{"compound": "Y2TaBiO8", "space_group": "I-4m2", "method": "DFT-PBEsol", "ΔE_mix vs. I41/amd YBiO4 and I41/amd YTaO4 [meV atom⁻¹]": 9.583}